First-principles data

According to DFT-r2SCAN, CaPd4ZnAl2 intermetallic [R-3m] has a reflectance at 450 nm of 50 %, a reflectance at 550 nm of 63 %, a reflectance at 633 nm of 68 % and a reflectance at 650 nm of 69 %.
According to DFT-r2SCAN, Y3Ag4 intermetallic [I4/mmm] has a plasma frequency of 3.22 eV, an rms Fermi velocity ⟨v_F²⟩^(1/2) of 4.51 ×10⁵ m/s, a bulk resistivity × electron mean free path of 23.6 ×10⁻¹⁶ Ω m², a lowest Drude plasma frequency of 2.03 eV, a maximum plasma energy ħω_p of 3.68 eV and a resistivity–mean free path product along the best axis of 18.6 ×10⁻¹⁶ Ω m².
At the DFT-r2SCAN level, SrIrAlSi2 [I-4m2] shows a L* (CIELAB colour) of 75, a CIELAB a* of 3, a CIELAB b* of 2 and a C*_ab of 3.
At the DFT-r2SCAN level, Ba8In2Bi intermetallic [C2/m] shows an In magnetic moment of -0.09 μ_B and a Bi magnetic moment of -0.04 μ_B.
According to DFT-r2SCAN, LaMgAgAu intermetallic [F-43m] has a mean Bader basin volume V_Bader of La of 21.6 Å³, a mean Bader basin volume V_Bader of Mg of 8.5 Å³, a mean Bader basin volume V_Bader of Ag of 29.0 Å³ and a mean Bader basin volume V_Bader of Au of 33.8 Å³.
According to DFT-r2SCAN, Rb2LiCaF6 [P4/mmm] has a net spin moment of 0.10 Bohr magnetons per atom.
At the DFT-HSE06 level, sodium lithium sulfide (NaLiS) [P4/nmm] shows a calculated band gap E_g of 4.21 eV.
At the DFT-r2SCAN level, barium dysprosium zinc oxide (Ba5Dy8Zn4O21) [I4/m] shows an enthalpy of formation of -3.18 eV atom⁻¹.
At the GW (G₀W₀@r2SCAN) level, Ba3Ca2Mo2O12Sr [P-4m2] shows a spectral weight of the quasiparticle peak at the VBM of 0.74, a quasiparticle weight at the conduction band minimum of 0.79 and a calculated fundamental gap including spin–orbit effects of 3.87 eV.
According to DFT-r2SCAN, Ba2PdGa3 intermetallic [Fmmm] has a width of the hyperbolic region of 0.00 eV and an average interband contribution to Im(ε) in the 800–2500 nm range of 28.
At the DFT-r2SCAN level, MnPdCu2 intermetallic [P4/mmm] shows a volume per atom of 13.2 Å³/atom.
At the r2SCAN+rVV10 level, hafnium triselenide [Cmcm] (remark: elastically unstable) shows a 44 component of the elastic stiffness tensor in Voigt notation of 17.1 GPa, a 55 component of the elastic stiffness tensor in Voigt notation of 27.7 GPa and a 66 component of the elastic stiffness tensor in Voigt notation of -10.3 GPa.
According to DFT-r2SCAN, Pd8Al2Sb [C2/m] has an optical absorption per unit volume of a small spherical particle in water between 400 and 700 nm of 22 μm²/μm³ and an optical absorption per unit volume of a small spherical particle in water between 700 and 1350 nm of 5.6 μm²/μm³.
According to DFT-r2SCAN, Y8P4Se3 [C2/m] has a plasma frequency of 2.99 eV, an rms Fermi velocity ⟨v_F²⟩^(1/2) of 4.26 ×10⁵ m/s, a bulk resistivity × electron mean free path of 26.7 ×10⁻¹⁶ Ω m², a lowest Drude plasma frequency of 2.75 eV, a maximum plasma energy ħω_p of 3.18 eV and a resistivity–mean free path product along the best axis of 23.8 ×10⁻¹⁶ Ω m².
At the DFT-r2SCAN level, lead metaantimonate [P-31m] shows a 11 component of the elastic stiffness tensor in Voigt notation of 239 GPa, a 12 component of the elastic stiffness tensor in Voigt notation of 117 GPa, a 13 component of the elastic stiffness tensor in Voigt notation of 60.7 GPa, a 33 component of the elastic stiffness tensor in Voigt notation of 107 GPa, a 44 component of the elastic stiffness tensor in Voigt notation of 40.2 GPa and a 15 component of the elastic stiffness tensor in Voigt notation of 14.6 GPa.
At the DFT-HSE06 level, barium beryllium chloride (BaBe2Cl6) [C2/c] shows a calculated band gap E_g of 6.23 eV.
According to r2SCAN+rVV10, CsKSn2Bi2 intermetallic [P3m1] has an enthalpy of formation of -0.36 eV atom⁻¹.
According to DFT-r2SCAN, RhZn2Al intermetallic [I-4m2] has an enthalpy of formation of -0.50 eV atom⁻¹.
At the DFT-r2SCAN level, calcium gold phosphide (CaAu2P4) [Fddd] shows an interband part of Im ε(ω) at a photon energy of 0.5 eV of 0.10, an interband part of Im ε(ω) at a photon energy of 0.75 eV of 2.3, an interband part of Im ε(ω) at a photon energy of 1 eV of 1.2, an interband part of Im ε(ω) at a photon energy of 1.25 eV of 1.4, an interband part of Im ε(ω) at a photon energy of 1.5 eV of 2.5 and an interband part of Im ε(ω) at a photon energy of 2 eV of 5.4.
At the r2SCAN+rVV10 level, LiNpI6 [P-31m] shows a separation of the two highest valence bands in the VBM spin channel of 0.11 eV.
At the DFT-r2SCAN level, iron antimonide (Fe2Sb) [P4/nmm] shows a DOS at the Fermi level of 0.40 per eV per atom.
At the DFT-r2SCAN level, Sc3Mg3In2 [Pm] shows a mean net atomic charge of Sc from Bader analysis of 1.13 e, a mean net atomic charge of Mg from Bader analysis of 0.73 e and a mean net atomic charge of In from Bader analysis of -2.80 e.
According to DFT-r2SCAN, neodymium iridium germanide (NdIrGe2) [Immm] has a 11 component of the elastic stiffness tensor in Voigt notation of 215 GPa, a 12 component of the elastic stiffness tensor in Voigt notation of 64.1 GPa, a 13 component of the elastic stiffness tensor in Voigt notation of 100 GPa, a 22 component of the elastic stiffness tensor in Voigt notation of 250 GPa, a 23 component of the elastic stiffness tensor in Voigt notation of 73.0 GPa and a 33 component of the elastic stiffness tensor in Voigt notation of 199 GPa.
At the r2SCAN + spin-orbit coupling level, Na2CuO2 [Immm] shows a m_orb(Cu) for M ∥ c of 0.021 μ_B and an orbital moment of Cu for a-axis magnetisation of 0.021 μ_B.